Computed values

MnAu$_{6}$In [C2/m] by r2SCAN => sizes of spin moments (with spin-orbit coupling, Mn) 4.34 μB, net spin moment (with spin-orbit coupling) 4.47 μB per formula unit
InPuSn2Cl8 [P-1] by r2SCAN+U => sizes of spin moments (with spin-orbit coupling, Pu) 4.55 μB, net spin moment (with spin-orbit coupling) 4.85 μB per formula unit
La$_{2}$TiAu$_{3}$Ge$_{4}$ [P-4m2] by r2SCAN => sizes of spin moments (with spin-orbit coupling, Ti) 0.72 μB, net spin moment (with spin-orbit coupling) 1.11 μB per formula unit
NiPtSbO6 [P42nm] by r2SCAN+U => sizes of spin moments (with spin-orbit coupling, Ni) 1.73 μB, sizes of spin moments (with spin-orbit coupling, Pt) 0.25 μB, sizes of spin moments (with spin-orbit coupling, O) 0.11 μB, net spin moment (with spin-orbit coupling) 2.81 μB per formula unit
MnTeS [P3m1] by r2SCAN+rVV10 => sizes of spin moments (with spin-orbit coupling, Mn) 3.38 μB, sizes of spin moments (with spin-orbit coupling, Te) 0.25 μB, net spin moment (with spin-orbit coupling) 3.11 μB per formula unit
ScHfCoNi [F-43m] by r2SCAN => sizes of spin moments (with spin-orbit coupling, Co) 1.41 μB, sizes of spin moments (with spin-orbit coupling, Ni) 0.53 μB
Pd$_{12}$Pt$_{3}$In [P4/mmm] by r2SCAN => sizes of spin moments (with spin-orbit coupling, Pd) 0.05 μB, sizes of spin moments (with spin-orbit coupling, Pt) 0.06 μB, net spin moment (with spin-orbit coupling) 0.79 μB per formula unit
Rb$_{3}$Sc$_{2}$PuSe$_{6}$ [C2/m] by r2SCAN+rVV10 => sizes of spin moments (with spin-orbit coupling, Pu) 4.62 μB, net spin moment (with spin-orbit coupling) 4.86 μB per formula unit
Co$_{2}$Ti$_{3}$P$_{6}$TeO$_{24}$ [R3] by r2SCAN+U => sizes of spin moments (with spin-orbit coupling, Co) 2.56 μB, net spin moment (with spin-orbit coupling) 4.00 μB per formula unit
ZnCoPuO6 [P-31c] by r2SCAN+U => sizes of spin moments (with spin-orbit coupling, Pu) 1.09 μB, net spin moment (with spin-orbit coupling) 0.95 μB per formula unit
Hf$_{3}$CrB$_{7}$ [Cmcm] by r2SCAN => sizes of spin moments (with spin-orbit coupling, Cr) 1.01 μB
Pu$_{2}$Te$_{4}$O$_{11}$Cl$_{2}$ [P-1] by r2SCAN+U => sizes of spin moments (with spin-orbit coupling, Pu) 3.34 μB
InHfIrO$_{6}$ [P4$_{2}$nm] by r2SCAN => sizes of spin moments (with spin-orbit coupling, Ir) 0.73 μB
Nb$_{3}$W(PO$_{4}$)$_{6}$ [R3] by r2SCAN+U => sizes of spin moments (with spin-orbit coupling, W) 1.46 μB, net spin moment (with spin-orbit coupling) 2.96 μB per formula unit
NaLi2NpBr6 [R3] by r2SCAN+U => sizes of spin moments (with spin-orbit coupling, Np) 3.65 μB, net spin moment (with spin-orbit coupling) 3.88 μB per formula unit
HfNbMnFe [F-43m] by r2SCAN => sizes of spin moments (with spin-orbit coupling, Mn) 0.23 μB, sizes of spin moments (with spin-orbit coupling, Fe) 0.89 μB
Tl$_{3}$MnSc$_{3}$S$_{8}$ [R-3m] by r2SCAN => sizes of spin moments (with spin-orbit coupling, Mn) 3.11 μB
OsOCl$_{4}$ [I4/m] by r2SCAN+rVV10 => sizes of spin moments (with spin-orbit coupling, Os) 0.54 μB
FeRh6Pt5 [Immm] by r2SCAN => sizes of spin moments (with spin-orbit coupling, Fe) 3.43 μB
SrZnPuO$_{5}$ [C2/c] by r2SCAN+U => sizes of spin moments (with spin-orbit coupling, Pu) 1.87 μB
Tl₄CeBi₃Se₈ [R-3m] by r2SCAN+rVV10 => sizes of spin moments (with spin-orbit coupling, Ce) 0.89 μB
FrCmPo$_{2}$ [R-3m] by r2SCAN+rVV10 => sizes of spin moments (with spin-orbit coupling, Cm) 6.73 μB
Mg3MnAu12 [P4/mmm] by r2SCAN => sizes of spin moments (with spin-orbit coupling, Mn) 4.40 μB
TlPuVCl$_{6}$ [P-31c] by r2SCAN+U => sizes of spin moments (with spin-orbit coupling, Pu) 4.56 μB, sizes of spin moments (with spin-orbit coupling, V) 2.50 μB